Simulation summary

Within GGA-PBEsol, HfO2 (P42/nmc) (+1.6% uniaxial strain along [110], other dimensions held) (remark: doubtful: the result may have an error that comes from the set-up or the analysis) is found to have a conduction-band effective mass of 0.79 m_0.
Within r2SCAN+D3(BJ), C₁₀H₁₂As₂O₈S₂ (No. 2) is found to have a conduction-band effective mass of 1.42 m_0.
Within mTASK, GaB4As3PSb (P1) (at 12 GPa) (remark: doubtful) is found to have a conduction-band effective mass of 0.28 m_0.
calcium indate (No. 166) was studied in r2SCAN+rVV10, where its conduction-band effective mass equals 0.30 m_0.
PtSn₂ZrS₈ (No. 156) was studied in r2SCAN+rVV10, where its conduction-band effective mass equals 0.66 m_0.
FeAcNaH₆ (No. 156) was studied in mBEEF, where its conduction-band effective mass equals 1.06 m_0.
Within LDA, Sr2Zr3O8 (C2/m) (at 8 GPa) is found to have a conduction-band effective mass of 1.18 m_0.
Within HISS, C₁₂H₈AgN₅O₃ (No. 5) is found to have a conduction-band effective mass of 2.19 m_0.
Within GLLB-SC, SnPb₅S₃Te₃ (No. 156) (+2.4% [0001] uniaxial strain) is found to have a conduction-band effective mass of 0.20 m_0.
Within GAM, germanium tetrafluoride (No. 15) ((010) plane strained biaxially by +2%) is found to have a conduction-band effective mass of 0.76 m_0.
AlIn5P6 (P31m) was studied in HLE16, where its conduction-band effective mass equals 0.13 m_0.
strontium lanthanum gallate (No. 107) (with the lattice vectors of SrLaAlO₄) was studied in r²SCAN, where its conduction-band effective mass equals 0.64 m_0.